DFT results

Within optB88-vdW, AlHfNb₂ [P4/mmm] (in the TaNb₂Al lattice) is found to have a computed band gap of 0.0 eV.
Within optB88-vdW, HfO₆PtSr₂ [C2/m] ((001) biaxial strain, ε = +1.5%) is found to have a computed smallest direct gap of 1.785 eV.